crystal, space group, case, measured, functional, remark, result
CoFe, "R-3m, no. 166", on the lattice of IrCo, "unstrained CoFe (CuZn type, Pm-3m): saturation moment per atom 2.35 μB (0 K, ordered state)", TPSS, -, net moment 2.23 μB per atom
Mo₃NbO₈, "C2/m, no. 12", -, -, DFT-PBEsol, -, mean distance from the Mo site to its 6 nearest neighbours 2.007 Å
In₂ScYN₄, "R-3m, no. 166", "-4.5% uniaxial strain along [11-20], other dimensions held", -, DFT-PBEsol, -, static permittivity 37.0
PbPtMg₂, "P6₃/mmc, no. 194", -, -, EAM (force field), without LO-TO splitting, top optical phonon 269 cm⁻¹